First-principles data

Within r2SCAN molecular dynamics, the recoil ejection of W from the surface of initially bare W(110), then modified (added O: 7.1 per nm²) (kick along the outward normal to the W atom, which has 10 W-W and 2 W-O bonds to the surface and lies 1.15 Å below the highest atom, 0.85 nm² cell at 0 K, one trajectory after a recoil of 14.09 eV) is found to have a magnetization integrated over the atomic spheres of the W at 140.06 fs of 4.25 μB, a magnetization integrated over the atomic spheres of the W at 182.01 fs of 4.38 μB, a magnetization integrated over the atomic spheres of the W at 232.31 fs of 4.50 μB and a magnetization integrated over the atomic spheres of the W at 286.3 fs of 4.52 μB.